First-principles data

Q: What does MS2 give for AgBF5 [No. 85]?
A: The average DOS within approximately ±0.4 eV of the Fermi level is 0.093 states/eV per atom.

Q: What does optB88-vdW give for a Mo dopant on a Ti site (Mo_Ti) in TiPd2Au4 [No. 12] (substituted fraction x = 1/4)?
A: The average DOS within approximately ±0.4 eV of the Fermi level is 0.499 states/eV per atom.